First-principles data

Q: What does RPBE give for LaYTi2O6 [P4/mmm]?
A: The density of states within about 0.2 eV of the Fermi level is 0.425 states/eV per atom.